DFT results

compound & space group & case & functional & remark & result \\
\hline
SrAgIn & Imm2 & (001) biaxial strain, ε$_{∥}$ = -2.25%, ε$_{⊥}$ = 0 & r2SCAN+rVV10 & - & mean density of states in a window of roughly ±0.2 eV centred on E$_{F}$ 0.527 states/eV per atom; E(ε) − E(0) 9.679 meV per atom; average in-plane stress (σ$_{xx}$ + σ$_{yy}$)/2 (tensile > 0) -2.683 GPa \\
Y$_{3}$PdAg$_{2}$ & P$\bar{3}$m1 & - & hybrid DFT (HSE06) & - & mean density of states in a window of roughly ±0.2 eV centred on E$_{F}$ 0.530 states/eV per atom \\
SnTe$_{2}$ & P$\bar{3}$m1 & - & rVV10 & - & mean density of states in a window of roughly ±0.2 eV centred on E$_{F}$ 0.651 states/eV per atom \\
In2N & P63mc & on the lattice of Sc2N & DFT (LDA) & - & mean density of states in a window of roughly ±0.2 eV centred on E$_{F}$ 0.219 states/eV per atom \\
FeCo$_{2}$Pd & P4mm & - & DFT (r2SCAN) & doubtful: it relaxed to a cell whose proportions differ from the given one's by over 8% & mean density of states in a window of roughly ±0.2 eV centred on E$_{F}$ 0.734 states/eV per atom; average Fermi velocity 3.429 10⁵ m/s; spin polarization P close to the Fermi level -67.19 %; G$_{VRH}$ 67.94 GPa; Young's modulus (Voigt–Reuss–Hill average) 182.2 GPa; elastic stiffness c11 289.4 GPa \\
MgNbCu$_{4}$ & F$\bar{4}$3m & - & vdW-DF-cx & - & mean density of states in a window of roughly ±0.2 eV centred on E$_{F}$ 0.819 states/eV per atom \\
Sc3CuZn3Si2 & P-62m & - & BEEF-vdW & - & mean density of states in a window of roughly ±0.2 eV centred on E$_{F}$ 0.309 states/eV per atom \\
Ti$_{2}$GeC & R3m & - & r2SCAN-L & - & mean density of states in a window of roughly ±0.2 eV centred on E$_{F}$ 0.474 states/eV per atom; average Fermi velocity 4.279 10⁵ m/s \\